| Formula | Symmetry | System | Theory | Remark | Result |
|---|---|---|---|---|---|
| tetragonal AgGaTe₂ (silver gallium telluride) | I4̄2d, No. 122 | - | DFT-r2SCAN | without LO-TO splitting | highest optical phonon frequency at Γ 204 1/cm |
| monoclinic Al₈As₇Sb | Pm, No. 6 | uniaxial strain ∥ [010]: -1.2% | HSEsol | - | computed Eg^dir 1.913 eV |
| monoclinic BaSbCl | Cc, No. 9 | uniaxial strain ∥ [010]: +1% | SevenNet-0+D3(BJ) (machine-learned potential) | doubtful: it relaxed to a cell whose proportions differ from the given one's by over 8%; without LO-TO splitting | highest optical phonon frequency at Γ 176 1/cm |
| trigonal Ga₅AlN₆ | P31m, No. 157 | uniaxial strain ∥ [112̄0]: +1% | DFT-PBE | - | me* 0.19 m₀ |
| monoclinic SnSiGe₂ | Pm, No. 6 | - | GFN1-xTB (tight binding) | - | volume 25.2 Å³/atom |
| orthorhombic InGaPSb | Pmm2, No. 25 | -2.4% equibiaxial strain in (001), other strain components zero | DFT-PBE | - | avg. NN distance rNN 2.514 Å; min. In–1NN distance 2.566 Å; longest In–neighbour distance in the first coordination sphere 2.765 Å |
| YScInN3 | C2/m | - | DFT-PBE | - | volume 13.1 Å³/atom |
| orthorhombic CdSiAs₂ (cadmium silicon arsenide) | Aem2, No. 39 | - | PET-OMAD-S (machine-learned potential) | - | Hill-averaged shear modulus GH 27.45 GPa; Hill-averaged Young's modulus 71.81 GPa; VRH Poisson's ratio 0.308; longitudinal wave velocity of the polycrystalline aggregate 4.434 km/s; transverse acoustic velocity vT in polycrystalline form 2.335 km/s; Debye temperature from elastic constants 269.7 K |
| CoPd2NiGe4 | Pm | -1% biaxial strain in the (001) plane | DFT-PBEsol | - | electronic density of states near the Fermi level (within about 0.2 eV) 0.307 states/eV per atom; energy difference ΔE with respect to the unstrained lattice 2.082 meV/atom; average of the two in-plane principal stresses (tension taken as positive) -2.315 GPa |
| rhombohedral KCrSe₂ | R3̄m, No. 166 | (0001)-plane biaxial strain: +1.5% | DFT (LDA) | - | highest spin moment of any atom 2.939 μB |
| HfZrMo2N4 | Cm | - | PET-OMat-S (machine-learned potential) | - | volume 10.9 Å³/atom |
| wurtzite gallium nitride | P6₃mc, No. 186 | +2.4% equibiaxial strain in (112̄0), other strain components zero | GFN1-xTB (tight binding) | - | energy difference ΔE with respect to the unstrained lattice 10.39 meV/atom; average of the two in-plane principal stresses (tension taken as positive) 5.026 GPa |
| LaPt3Ga2 | P6/mmm | +3% biaxial strain in the (0001) plane, other dimensions held | DFT-PBEsol | - | electronic density of states near the Fermi level (within about 0.2 eV) 0.380 states/eV per atom; energy difference ΔE with respect to the unstrained lattice 33.13 meV/atom; average of the two in-plane principal stresses (tension taken as positive) 9.160 GPa |
| orthorhombic AgCu₃V₂F₁₂ | Cmmm, No. 65 | - | DFT-r2SCAN | - | highest spin moment of any atom 1.840 μB |
| tetragonal Ca₂SbNbO₆ | P4/mmm, No. 123 | - | BLYP | - | volume 14.9 Å³/atom |
| tetragonal Ca₂Cu₆P₅ | I4/mmm, No. 139 | (001)-plane biaxial strain: -2% | DFT-PBE | - | volume 14.9 Å³/atom |